DFT results

crystal; space group; case; theory; calculated energy band gap [eV]
orthorhombic AuNiLa₂Mg₄(110); Amm2; 9.7 Å film; PBEsol; 0.0